{"compound": "gas-phase dissociative electron attachment e⁻ + SbHMe → SbMe + H⁻", "method": "r2SCAN-D4//ωB97X-D3(BJ)", "remark": "not checked against measurements", "0 K thermochemical limit for the reaction [eV]": 1.91}
{"compound": "dissociative ionization of gaseous RuCl2 into RuCl + Cl⁺ + 2 e⁻ by electron impact", "method": "B2GP-PLYP-D3(BJ)//ωB97X-D3(BJ)", "remark": "not checked against measurements", "0 K thermochemical limit for the reaction [eV]": 16.80}
{"compound": "gas-phase dissociative electron attachment e⁻ + TiCpCl3 → TiCpCl2⁻ + Cl", "method": "r2SCAN-D4//ωB97X-D3(BJ)", "remark": "not checked against measurements", "0 K thermochemical limit for the reaction [eV]": 2.50}
{"compound": "the gas-phase dissociative ionization e⁻ + StBu → tBu + S⁺ + 2 e⁻", "system": "parent molecule: tert-butanethiyl radical", "method": "PBE0-D3(BJ)//ωB97X-D3(BJ)", "remark": "not checked against measurements", "0 K thermochemical limit for the reaction [eV]": 13.29}